Calculated properties

(010) AgYSrSTe2 surface in Cmcm, #63, 21.4 Å slab; HISS; E_vac − E_CBM: 2.1 eV
AuPd2RhSc4 in R-3m, #166, neutral Rh monovacancy, pure-element reservoirs, 32-atom supercell; HSE (remark: doubtful: it includes the strain energy of another functional's geometry); E_form: 2.8 eV
(100) ordered In0.8Al0.2P0.4Sb0.6 surface in C2, #5, 4.9 Å slab; PBEsol+D3; ionisation energy: 4.4 eV
IrNiCu2Al4 in Cmm2, Pt substituting for Ir, 1 in 4; GGA-PBEsol; density of states N(E) averaged over approximately EF ± 0.4 eV: 0.277 states/eV per atom